First-principles data

Formula & System & Method & ¹⁷O hyperfine coupling (A$_{xx}$ + A$_{yy}$ + A$_{zz}$)/3 [MHz] & ¹⁷O dipolar hyperfine coupling T (A∥ = a$_{iso}$ + 2T) [MHz] & Nuclear quadrupole coupling constant of ¹⁷O [MHz] & Integrated spin magnetization in the atom's Voronoi volume [electrons] \\
\hline
α-quartz SiO$_{2}$ & Cu$_\text{i}$–C$_\text{O}$ pair, charge 0, spin 1/2, about C1 symmetry, nucleus: O with 2 Si at 1.61 to 1.63 Å, 3.71 Å from the atom with the most spin & PBEsol on HSE06 geometries & -5.40 & -1.00 & -5.33 & 0.007 \\